1. ScInSe2Te, sheet: HSE06 hybrid DFT calculated band gap E_g 0.90 eV
2. HfZrS4, sheet: optB88-vdW calculated band gap E_g 1.18 eV
3. cubic scandium sesquioxide (space group Ia-3, cubic): r2SCAN meta-GGA calculated band gap E_g 4.44 eV; vs measured: band gap 5.7 eV
4. SnO (tin(II) oxide) (space group Pmn21, orthorhombic): HSE06@PBE calculated band gap E_g 2.16 eV; vs measured: SnO (P4/nmm): band gap 0.7 eV (indirect, optical absorption)
5. ZnCl2 (zinc(II) chloride) (space group R-3m, rhombohedral): HSE06@PBE calculated band gap E_g 5.65 eV
6. AsHfI (space group P3m1, trigonal): GLLB-SC calculated band gap E_g 1.97 eV
7. Fe2ZrSi2 (space group I4/mmm), -1.2% biaxial strain in the (001) plane: DFT-LDA calculated band gap E_g 0.00 eV
8. HfO6Pb2Ti (space group P4/mmm, tetragonal): DFT (PBEsol) calculated band gap E_g 1.61 eV
9. HfSe4Sn (space group P-3m1, trigonal), P = 1.5 GPa: GW (G₀W₀@PBE) calculated band gap E_g 0.61 eV
10. CsFeS2 (space group Immm, orthorhombic), +0.5% uniaxial deformation along [010]: r2SCAN+rVV10 calculated band gap E_g 1.37 eV
11. AlGa2Sb3 (space group Imm2, orthorhombic): r2SCAN meta-GGA calculated band gap E_g 0.86 eV
12. HfN7Ti6 (space group I4/mmm, tetragonal), (001)-plane biaxial strain: +2%: LAK calculated band gap E_g 0.00 eV
13. InAs (indium monoarsenide), applied [001]–[110] shear of +6.75%: PBE0 (remark: doubtful: the step to a band edge, which was taken from another method's bands, may not hold here) calculated band gap E_g 0.55 eV; vs measured: unstrained InAs (zincblende, F-43m): band gap 0.35 eV (300 K)
14. zinc-blende carborundum, -1.5% uniaxial deformation along [110]: GW (G₀W₀@PBE) calculated band gap E_g 2.08 eV; vs measured: unstrained SiC (β (cubic, 3C), F-43m): band gap 2.3 eV
15. CuITe2 (space group P21/c, monoclinic): PBE+D3(BJ) calculated band gap E_g 0.72 eV; vs measured: optical gap 1.2 eV (single crystal, 298 K, spectral reflectance)
16. Pb2ZnS2Se (space group P3m1): DFT (PBE) calculated band gap E_g 0.00 eV
17. Ga2Li2Na (space group I4/mmm, tetragonal), in the Li2SrGa2 lattice: RPBE calculated band gap E_g 0.00 eV
18. cubic potassium metatantalate, (001)-plane biaxial strain: -2%: DFT (PBEsol) calculated band gap E_g 2.18 eV; vs measured: unstrained KTaO3 (perovskite, Pm-3m): band gap 3.6 eV
19. SrCaTa2O6 (space group I-42m), +3% biaxial strain in the (110) plane, other dimensions held: DFT-LDA calculated band gap E_g 0.00 eV
20. GeNi3Si3Ta (space group Pm, monoclinic), (001)-plane biaxial strain: +0.75%: DFT (PBE) calculated band gap E_g 0.00 eV
21. CaO2Zn (space group P3m1, trigonal): DFT (PBE) calculated band gap E_g 2.50 eV
22. orthorhombic strontium zirconium trioxide (space group Pnma, orthorhombic): DFT-LDA calculated band gap E_g 3.70 eV
23. La3Zr3In2C2 (space group P-4m2), on the lattice of Sr3Zr3In2C2: r2SCAN meta-GGA calculated band gap E_g 0.00 eV
24. ordered Sn0.25Si0.75O2 (space group P-4, tetragonal), in the GeSi3O8 lattice: mBJ calculated band gap E_g 6.22 eV